Mg$_{2}$ZnCu$_{3}$ (space group R-3m) | SevenNet-0 (machine-learned potential) | elastic constant C44: 23.72 GPa | Poisson's ratio (Hill average): 0.356 | longitudinal speed of sound in a polycrystal: 4.653 km/s | transverse speed of sound in a polycrystal: 2.200 km/s | elastic Debye temperature: 300.4 K
SrGaTaSe$_{5}$ (space group C2/c) | SevenNet-l3i5 (machine-learned potential) (remark: without LO-TO splitting) | highest zone-center phonon frequency: 277 cm⁻¹
zircon-type LuPO4 (space group I41/amd), +3% uniaxial strain along [001] | DFT-r2SCAN | energy relative to the unstrained cell: 9.610 meV/atom | uniaxial stress, positive in tension: 8.670 GPa
MnTiF$_{6}$ (space group Fm-3m), [111] axis strained uniaxially by -2% | DFT-r2SCAN | volume: 15.5 Å³ per atom